Computed values

crystal  case  functional  remark  result
gas-phase dissociation CH2CHO⁺ (rearranged) → CH2=C=O⁺ + H  parent molecule: vinoxy radical  ωB97M-V//ωB97X-D3(BJ)  not checked against measurements  fragmentation energy at 0 K 1.99 eV
a free-standing (001) film of 8 cation layers cut from polar orthorhombic (Pca21) HfO2  polar axis c, with 2 H2O taken up on each face per 26 Å² cell, faces named by its polarization as cut  r²SCAN+rVV10  not checked against measurements; the film left that phase as it relaxed, and what it became depends on the search  effective coordination number in cation layer 7, counted from the positively polarized surface 6.8; effective coordination number in cation layer 8, counted from the positively polarized surface 6.7
reaction RuOF<sub>4</sub>(g) + SiH<sub>4</sub>(g) → RuO(SiH<sub>3</sub>)F<sub>3</sub>(g) + HF(g)  -  ωB97M-V//ωB97X-D3(BJ)  not checked against measurements; a species has a lower, rearranged form  H(products) − H(reactants) at 298 K -114.5 kJ/mol; ΔG<sub>r</sub> at 1 bar and 100 °C -122.4 kJ/mol; ΔG<sub>r</sub> at 1 bar and 200 °C -124.6 kJ/mol; ΔG<sub>r</sub> at 1 bar and 300 °C -127.0 kJ/mol; ΔG<sub>r</sub> at 1 bar and 400 °C -129.6 kJ/mol
reaction RuCp2* → Ru(Cp)* + (Cp)* on Ru(0001) precovered with 10.1 H per nm²  supercell area of 1.59 nm²  r²SCAN+rVV10//rev-vdW-DF2  the same calculation in rev-vdW-DF2 missed its lab check on clean surfaces' barriers; the search may have missed a lower arrangement of the layer; DFT didn't follow the whole path  reaction barrier measured from the adsorbed reactant 1.40 eV; transition-state level on the energy profile, with the gas-phase reactant as zero 0.21 eV
indium gallium oxide (amorphous, 3 In per 1 Ga)  O atom (bonded to 4 In; to 5 In without the defect; 2.78 Å from the defect) at an O vacancy (charge +2; the missing O was bonded to 3 In; nearest metals In at 2.3 Å, In at 2.4 Å, In at 2.5 Å, In at 2.8 Å and Ga at 3.7 Å)  r2SCAN  not checked against measurements; a learned potential made the glass; without the cell's charged background, about 0.2 eV higher per unit of positive charge; with the core hole its sign may differ  initial-state O 1s core-level shift (CLS) from the mean O binding energy in the defect-free film 0.36 eV; defect-induced initial-state shift in the O 1s binding energy of the same atom 0.64 eV
Ruddlesden-Popper Sr5Ti4O13  (001) film clamped to the lattice of SrRuO3, space group Cc, the ideal Ruddlesden-Popper cell's axes a ≤ b  PBEsol  the same calculation in PBEsol on the r2SCAN+rVV10 structure missed its lab check; its symmetry isn't settled  electronic contribution to the permittivity along a 5.80; ε^∞_bb 5.80; ε<sub>∞</sub> (E ∥ c) 5.66
gaseous Te(vinyl)  name: vinyltellurium  ωB97X-D3(BJ)  -  vibrational zero-point energy 1.135 eV; lowest harmonic vibrational wavenumber 306 1/cm; maximum harmonic wavenumber ν̃_max 3243 1/cm
Mo/N-terminated β-Mo<sub>2</sub>N(001) with adsorbed MoNI<sub>3</sub>  -  r²SCAN+rVV10//rev-vdW-DF2  the same calculation in rev-vdW-DF2 missed its lab check; the program warned about an electronic state; some starts fell apart, so it may be short-lived  formation energy relative to Mo(s), HI(g), NH<sub>3</sub>(g) and H<sub>2</sub>(g) -6.29 eV